Computed values

Within PBEsol, B5N4P (I-4) (+2.4% uniaxial strain along [001], other dimensions held) is found to have an energy relative to the unstrained cell of 7.408 meV/atom and a uniaxial stress, positive in tension of 14.54 GPa.